Compound  System  Functional  Remark  Adiabatic electron affinity [eV]
gaseous RhO2  name: rhodium dioxide  B2GP-PLYP-D3(BJ)//ωB97X-D3(BJ)  this method's mean absolute error is over its lab check's limit  2.45